DFT results

Q: What does RPBE on rescaled rev-vdW-DF2 geometries give for S_Ti in TiSi2(131) (C54 phase, Si/Ti termination, site depth 4.6 Å) (axis convention a < b < c, S relaxes away from the substitutional site) (remark: the same calculation in rev-vdW-DF2 missed its lab check on pure metals)?
A: The energy to replace one titanium atom with sulfur, using gaseous H2S minus H2 as the source and solid titanium as the sink is 3.89 eV.

Task: estimate the harmonic transition-state theory on RPBE//rev-vdW-DF2 result for the reaction Ru(Me-amd)2(CO)2* → Ru(CH3NC(CH3)NCH2)(Me-amd)(CO)2* + H* on Al-terminated RuAl(100) precovered with 14.9 Al per nm² (1.61 nm² cell, Me-amd: N,N'-dimethylacetamidinate) (remark: the surface itself rearranges; the layer is metastable; may be too fast, as any rise to the separated fragments isn't counted).
Answer: log10 of the probability of reaction per surface impingement from the gas at 300 °C -23.8

Task: estimate the HSE06 hybrid DFT result for an O vacancy near the interface of amorphous Al2O3 on ZnO(11-20) (4.2 Å into the amorphous Al2O3 from interface 1, at a site bonded to 3 Al) (remark: one site in one model; one charge is only metastable; a lower structure may be missing; this method missed its lab check; includes rebonding).
Answer: ε_vert(+1→+2) − E_VBM(ZnO) 1.82 eV, E_relax after vertical transition (+1 → +2) 3.36 eV and ΔQ (+2/+1) 6.9 amu^½ Å

Q: What does rev-vdW-DF2 give for the elementary step Al(CH3)Cl2* → AlCl2* + CH3* over Al/Cu-terminated η2-CuAl(001) with lattice axes ordered b < c < a (remark: this method missed its lab check)?
A: The reaction barrier measured from the adsorbed reactant is 0.66 eV and the apparent activation barrier, referenced to the gas-phase reactant is -1.40 eV.

Q: What does r2SCAN+rVV10 on rev-vdW-DF2 geometries give for an ordered monolayer of the carboxylic acid C13H23F3O2 (R-COOH → RCOO* + ½ H2, R = 12,12,12-trifluorododecyl) on unmodified nickel (111) (grafting density 3.21 molecules/nm², 1 per simulation cell) (remark: not checked against measurements; uncertain by about 0.2 μB)?
A: The m_spin(coated FM slab) − m_spin(uncoated FM slab) is 0.2 μB per molecule.

Task: estimate the rev-vdW-DF2 result for the band of the antisymmetric deformation of CH3 bonded to C (6 modes per cell) at the reacting site before the step O-H* + O-SiH2(NHtBu)* → (O)2SiH2* + tBuNH2 (earlier: SiH2(NHtBu)2 binds at O-H and loses NHtBu as tBuNH2) on a-InGaZnO4 (6.9 OH/nm²) (slab model with a cell area of 1.2 nm²) (remark: such values missed their lab check in r2SCAN+rVV10; one small patch, and a learned potential made the glass).
Answer: intensity-weighted average harmonic wavenumber 1448 cm⁻¹

Task: estimate the r2SCAN+rVV10 result for AsH3 adsorbed on a bare AlN(10-10) slab (not dissociated, surface concentration 1.08E14 cm-2) (remark: at best metastable, as a reacted form is lower in r2SCAN+rVV10).
Answer: shortest bond from adsorbate As to surface Al 2.61 Å and largest Δd(As-H) on adsorption -0.020 Å

Q: What does ωB97M-V/SMD//B3LYP-D4 give for the second TS in the aqueous Al-O bond-breaking reaction between HCl and the Al(OH)2(H2O)-OAl(OH)2(H2O) cluster model of Al2O3 (3 further explicit waters, etchant at 1 mol/L, its parts already together, a path on which the metal first binds the new group; at this point: Al-O breaks) (remark: the vibrations don't confirm a saddle)?
A: The Wiberg bond index of the Al–O bond to the leaving group is 0.07.